Calculated properties

Task: estimate the RPBE on rescaled r2SCAN geometries result for a pair of substitutional molybdenum (replacing copper) and interstitial nitrogen atoms in Cu [Fm-3m, cubic] (108-site supercell, pair separation 1.84 Å, 4 common host neighbors, N coordinated by 5 Cu) (remark: not checked against measurements).
Answer: binding energy (positive if they attract) 1.409 eV

Q: What does HSE06 give for N replacing O in periclase (MgO) (charge +2, spin 1/2, about C2v symmetry, nucleus: O with 1 N at 1.46 Å and 4 Mg at 1.98 to 2.29 Å, 1.46 Å from the atom with the most spin) (remark: this charge is never the stable one)?
A: The net p spin on the atom (in its PAW sphere) is 0.096 electrons.

Q: What does a collision-limit estimate on CCSD(T)//PBE0-D3(BJ) with Lindemann falloff give for the gas-phase reaction Al(C2H5)I2 → Al(C2H5)I + I (remark: not checked against measurements)?
A: The log10 of an upper bound on the rate constant in s⁻¹ (300 °C, in 100 Pa of N2) is -14.0.

Task: estimate the r2SCAN+rVV10 result for a gain peak (mostly the symmetric N-H stretch of NH2 bonded to two Mo) in the infrared difference spectrum (after less before, reacting groups only, field normal to the surface, 20 cm-1 line width) of the step NH3 → NH2* + H* (NH3 dissociates at a bond to H) on bare (110)-oriented Mo (cell area 1.1 nm²) (remark: not checked against measurements; the product may have lower forms).
Answer: infrared intensity gained (per cell, as that of one line of the same height) 5.2 km/mol

Q: What does r2SCAN+rVV10 give for a surface Zn atom (bonded to 3 O, and to F of the adsorbate; 1.7 Å below the adsorbate-free surface's top heavy atom) beside reacted CF2 (split into CF (on Ga and O) and F (on Ga and Zn)) on bare a-InGaZnO4 surface (coverage 0.86 × 10¹⁴ cm⁻²) (remark: one small patch, and a learned potential made the glass; other products may be lower)?
A: The shortest bond length Zn-O is 1.89 Å, the longest bond length Zn-O is 2.03 Å and the bond length Zn-F (to the adsorbate) is 1.98 Å.

Task: estimate the r2SCAN-D4//PBE0-D3(BJ) result for the gas-phase reaction SiMe3(NEtMe) → SiHMe3 + MeN=CHMe (remark: not checked against measurements).
Answer: reaction enthalpy at 298 K 124.8 kJ/mol

Task: estimate the scalar-relativistic LDA result for an isolated system of one neutral sodium atom and one neutral tin atom (lowest potential curve found, separated-atom asymptote set to zero) (remark: not checked against measurements).
Answer: interaction energy (2 Å apart) 1.054 eV, interaction energy (2.2 Å apart) -0.279 eV and interaction energy (2.4 Å apart) -0.977 eV

Q: What does r2SCAN with HSE06 band edges give for Cl replacing N in Al7GaN8 [Cm, monoclinic] (ordered alloy, Wyckoff position 4b coordinated by 3 Al and 1 Ga atoms at 1.90 Å on average) (remark: the host's gap may be too narrow)?
A: The transition level above valence band (+2/+1) is 4.28 eV, the transition level below conduction band (+2/+1) is 0.95 eV, the transition level above valence band (+1/0) is 4.67 eV and the transition level below conduction band (+1/0) is 0.56 eV.

Task: estimate the r2SCAN result for W_In + H near the a-Al2O3/bixbyite-In2O3(001) interface (3.7 Å away from interface 1, within the bixbyite In2O3) (remark: one site in one model; the passivant doesn't stay bonded at the defect; the same calculation in HSE06 missed its lab check).
Answer: transition level above valence band of bixbyite In2O3 (+4/+3) 1.48 eV

Task: estimate the PBE0-D3(BJ)//ωB97X-D3(BJ) result for the gas-phase dissociative ionization e⁻ + AlCl2(StBu) → AlCl(StBu)⁺ (rearranged) + Cl + 2 e⁻ (remark: not checked against measurements).
Answer: thermochemical threshold energy at 0 K 11.51 eV

Task: estimate the harmonic transition-state theory on r2SCAN+rVV10//rev-vdW-DF2 result for the elementary step CH3CH2CH2C* → CH3CH2CHC* + H* at the N/Ti-terminated (100) surface of TiN (remark: the same calculation in rev-vdW-DF2 missed its lab check on barriers).
Answer: log10 of the forward rate constant in s⁻¹ (200 °C) 3.7, log10 of the forward rate constant in s⁻¹ (300 °C) 5.3, log10 of the forward rate constant in s⁻¹ (400 °C) 6.4 and log10 of the backward rate constant in s⁻¹ (300 °C, per site at unit coverages) 8.1

Task: estimate the HSE06 result for a complex of a substitutional Sb atom and a F interstitial defect in diamond cubic Si (lowest-energy configuration for each charge state) (remark: the pair may not be bound).
Answer: relaxation volume (charge +2, Fermi level at the valence band top) 25.6 Å³, relaxation volume (charge +2, Fermi level at the conduction band bottom) 19.9 Å³, slope of the formation energy with tensile biaxial strain in the (001) plane (charge +2, Fermi level at the valence band top, minimum over orientations) -199 meV/%, slope of the formation energy with tensile biaxial strain in the (001) plane (charge +2, Fermi level at the valence band top, maximum over orientations) -192 meV/%, slope of the formation energy with tensile strain under uniaxial stress along [110] (charge +2, Fermi level at the valence band top, minimum over orientations) -137 meV/% and slope of the formation energy with tensile strain under uniaxial stress along [110] (charge +2, Fermi level at the valence band top, maximum over orientations) -47 meV/%

Task: estimate the r2SCAN+rVV10 result for an isolated TiO2(110) slab of 12 cation layers cleaved from bulk anatase (I41/amd) (nothing adsorbed on either face) (remark: not checked against measurements; these methods wrongly put other TiO2 phases below rutile).
Answer: energy relative to the bulk rutile (P42/mnm) phase 397.1 meV per cation and energy of the crystal that it was cut from relative to the bulk rutile (P42/mnm) phase -4.3 meV per cation

Q: What does r2SCAN+rVV10//rev-vdW-DF2 give for the reaction Ru(acac)2(CO)2(g) + Al(CH3)3(g) → RuAl(s) + 1/2 CH3CHCHC(CH3)O(g) + 3 CH3CCH(g) + 3/2 HCHO(g) + 2 CO(g) + 2 H2O(g) (acac: acetylacetonate) (remark: this method missed its lab check, putting depositions too far uphill)?
A: The electronic reaction energy is 9.25 eV, the reaction free energy with each gas at 1 bar (200 °C) is 3.63 eV, the reaction free energy with each gas at 1 bar (300 °C) is 2.57 eV and the reaction free energy with each gas at 1 bar (400 °C) is 1.52 eV.

Task: estimate the transition-state theory on optB88-vdW//r2SCAN+rVV10 result for HfCl4 adsorbed on a full inhibitor layer of C6H6 (bound by C6H6 → C6H6*; 2.5 per nm²) on bare (0001) face of ruthenium (10 Pa gas pressure, 1.57 nm² cell) (remark: not checked against measurements; with estimated vibrations).
Answer: log10 of the equilibrium fractional coverage by the intact molecule, ignoring reactions (250 °C) -7.7

Task: estimate the PW6B95-D3(BJ)//ωB97X-D3(BJ) result for the gas-phase protolysis SiHCl3 + CH3OH → SiHCl2OCH3 + HCl (remark: the same calculation in ωB97M-V missed its lab check on activation energies).
Answer: activation enthalpy at 298 K (from separated reactants, singlet path) 48.9 kJ/mol